First-principles data

Task: estimate the SevenNet-l3i5 (machine-learned potential) result for O6Pb2SnTi in P4mm.
Answer: lowest q = 0 optical phonon frequency ν_opt (minus sign if imaginary) 18.25 cm-1

Task: estimate the PBE+D3(BJ) result for Cl4Zr in P2/c (-3% [100] uniaxial strain).
Answer: lowest q = 0 optical phonon frequency ν_opt (minus sign if imaginary) 51.26 cm-1, orientationally averaged electronic relative permittivity εr,∞ 3.403 and n_avg (long-wavelength limit, mean over directions) 1.845

Task: estimate the PET-MAD-S 1.6 (machine-learned potential) result for K2NbO6Ta in P4/mmm.
Answer: lowest q = 0 optical phonon frequency ν_opt (minus sign if imaginary) -186.5 cm-1

Task: estimate the SevenNet-0 (machine-learned potential) result for Cd2HfO6Zr in I4/m.
Answer: lowest q = 0 optical phonon frequency ν_opt (minus sign if imaginary) -206.9 cm-1

Q: What does PET-OMAD-S (machine-learned potential) give for MoN6W5 in Pmm2?
A: The lowest q = 0 optical phonon frequency ν_opt (minus sign if imaginary) is 71.90 cm-1.

Q: What does MACE-MPA-0+D3(BJ) (machine-learned potential) give for Ca2NbO6Sc in P4/mmm?
A: The lowest q = 0 optical phonon frequency ν_opt (minus sign if imaginary) is -161.3 cm-1.

Task: estimate the PET-OMat-S (machine-learned potential) result for MnNiSeTe in P3m1.
Answer: lowest q = 0 optical phonon frequency ν_opt (minus sign if imaginary) 96.02 cm-1

Q: What does SevenNet-l3i5 (machine-learned potential) give for Ba2FeI6 in Fm-3m?
A: The lowest q = 0 optical phonon frequency ν_opt (minus sign if imaginary) is -40.47 cm-1.

Q: What does DFT (PBEsol) give for HfZr in P-6m2 (+1% biaxial strain in the (0001) plane)?
A: The lowest q = 0 optical phonon frequency ν_opt (minus sign if imaginary) is 82.86 cm-1.

Task: estimate the SevenNet-l3i5 (machine-learned potential) result for MoO6Re in P4mm.
Answer: lowest q = 0 optical phonon frequency ν_opt (minus sign if imaginary) -35.44 cm-1

Q: What does DFT (r2SCAN) give for Mg5O7Zn2 in C2/m (+4.5% [010] uniaxial strain)?
A: The lowest q = 0 optical phonon frequency ν_opt (minus sign if imaginary) is 139.7 cm-1, the orientationally averaged electronic relative permittivity εr,∞ is 3.447 and the n_avg (long-wavelength limit, mean over directions) is 1.857.

Q: What does DFT (LDA) give for perovskite AlNTi3 (+1% [110] uniaxial strain)?
A: The lowest q = 0 optical phonon frequency ν_opt (minus sign if imaginary) is 179.3 cm-1.

Task: estimate the DFT (PBE) result for FeSi-type RuSi in P213.
Answer: lowest q = 0 optical phonon frequency ν_opt (minus sign if imaginary) 157.9 cm-1

Q: What does MACE-MPA-0 (machine-learned potential) give for RuNiAl2 in P4/mmm (+0.8% biaxial strain in the (001) plane)?
A: The lowest q = 0 optical phonon frequency ν_opt (minus sign if imaginary) is 147.2 cm-1.

Q: What does PET-OMat-S (machine-learned potential) give for CuInPbPt in F-43m?
A: The lowest q = 0 optical phonon frequency ν_opt (minus sign if imaginary) is 47.84 cm-1.

Task: estimate the MACE-MPA-0 (machine-learned potential) result for Cd2EuPSb in P3m1.
Answer: lowest q = 0 optical phonon frequency ν_opt (minus sign if imaginary) 58.81 cm-1

Task: estimate the MACE-MPA-0 (machine-learned potential) result for N2TaZr in P-6m2.
Answer: lowest q = 0 optical phonon frequency ν_opt (minus sign if imaginary) 136.7 cm-1

Q: What does PW91 give for AlBiGaSb in P3m1 (biaxial ε∥ = +1.5%, (0001) plane)?
A: The lowest q = 0 optical phonon frequency ν_opt (minus sign if imaginary) is 34.80 cm-1.

Task: estimate the DFT (r2SCAN) result for HfSeSi in P4/nmm (biaxial ε∥ = +1%, (001) plane).
Answer: lowest q = 0 optical phonon frequency ν_opt (minus sign if imaginary) 90.13 cm-1

Q: What does MACE-MPA-0 (machine-learned potential) give for CoFeNi5Pd in P4/mmm?
A: The lowest q = 0 optical phonon frequency ν_opt (minus sign if imaginary) is 134.3 cm-1.

Task: estimate the DFT (PBE) result for cubic perovskite O3SrTa.
Answer: lowest q = 0 optical phonon frequency ν_opt (minus sign if imaginary) 84.02 cm-1

Task: estimate the DFT (PBE) result for InN in F-43m (biaxial ε∥ = +3%, (111) plane).
Answer: lowest q = 0 optical phonon frequency ν_opt (minus sign if imaginary) 399.4 cm-1

Task: estimate the DFT (PBEsol) result for delafossite YCuO2 in R-3m.
Answer: lowest q = 0 optical phonon frequency ν_opt (minus sign if imaginary) 123.1 cm-1, orientationally averaged electronic relative permittivity εr,∞ 5.027, n_avg (long-wavelength limit, mean over directions) 2.242 and double refraction (ne − no) -0.138

Task: estimate the DFT (PBEsol) result for As4In5P in I-4 (biaxial ε∥ = -2%, (001) plane).
Answer: lowest q = 0 optical phonon frequency ν_opt (minus sign if imaginary) 57.97 cm-1